Simulation summary

At the mBEEF level, N substituting for S (site 3 of 4) in TiSn3S8 (space group P-3m1) (1 in 24) shows a M_tot per cell of 1 Bohr magnetons and a max. atomic spin moment ms of 0.605 Bohr magnetons.
At the r2SCAN+rVV10 level, a silicon dopant on an arsenic site (SiAs) in xenotime-type scandium arsenate (16.7% Si doping) shows a M_tot per cell of 1 Bohr magnetons and a max. atomic spin moment ms of 0.191 Bohr magnetons.
According to LDA, a bismuth dopant on a selenium site (BiSe) in AlSeI (space group C2/m, No. 12) (substituted fraction x = 1/12) has a M_tot per cell of 1 Bohr magnetons and a max. atomic spin moment ms of 0.557 Bohr magnetons.
At the r2SCAN level, a niobium dopant on a vanadium site (Nb_V) in CaV2O5 (space group Pmmn, No. 59) (25% Nb doping) (remark: not the ground state; doubtful: the moment doesn't fit the electron count, so bands are partly filled on this k-mesh) shows a M_tot per cell of 3.25 Bohr magnetons and a max. atomic spin moment ms of 1.020 Bohr magnetons.
At the PBEsol level, S substituting for Cl (site 1 of 2) in Rb4Cl3Br (space group I4/mmm) (1 in 15) shows a M_tot per cell of 1 Bohr magnetons and a max. atomic spin moment ms of 0.838 Bohr magnetons.
According to WC, a sulfur dopant on a chlorine site (SCl) (4-fold site) in rubidium tetrachloroaurate (space group C2/c, No. 15) (substituted fraction x = 1/24) has a M_tot per cell of 1 Bohr magnetons and a max. atomic spin moment ms of 0.445 Bohr magnetons.
According to LAK, a lead dopant on a scandium site (PbSc) (site 1 of 3) in ordered Sc0.5In0.5N (space group P3m1, No. 156) (substituted fraction x = 1/9) has a M_tot per cell of 1 Bohr magnetons and a max. atomic spin moment ms of 0.149 Bohr magnetons.
According to HLE17, an yttrium dopant on a calcium site (YCa) in perovskite rubidium calcium hydride (12.5% Y doping) has a M_tot per cell of 1 Bohr magnetons and a max. atomic spin moment ms of 0.404 Bohr magnetons.